Computed values

At the r2SCAN level, Fe4Ni5 in Immm shows a magnetic moment of 1.69 μB per atom.

According to r2SCAN+U, Cu₂CoSiO₅ in #12 has a magnetic moment of 0.00 μB per atom.

At the r2SCAN+U level, CsCdMoF₆ in #74 shows a magnetic moment of 0.00 μB per atom.

According to r2SCAN+rVV10, C₁₂H₁₂Cl₂CuN₈O₈ in #12 has a magnetic moment of 0.02 μB per atom.

At the r2SCAN+rVV10 level, KAc₂US₆ in #146 shows a magnetic moment of 0.10 μB per atom.

At the r2SCAN level, V₇Al in #65 shows a magnetic moment of 0.10 μB per atom.

At the r2SCAN level, Y₂FeNi in #38 shows a magnetic moment of 0.00 μB per atom.

At the r2SCAN level, MoFe₃ in #225 shows a magnetic moment of 1.67 μB per atom.

According to r2SCAN, NbVPd₂ in #123 has a magnetic moment of 0.00 μB per atom.

According to r2SCAN+U, Ac3PuO7 in Cmcm has a magnetic moment of 0.27 μB per atom.

At the r2SCAN level, Hf2CuZn in Fm-3m shows a magnetic moment of 0.24 μB per atom.

At the r2SCAN+U+rVV10 level, Cs₆Fe₃Br₁₄ in #1 shows a magnetic moment of 0.17 μB per atom.